trigonal CoAl₃ in P-3m1, no. 164, (10-10) face, 14.6 Å film
functional: DFT-r2SCAN
surface energy: 0.93 J/m2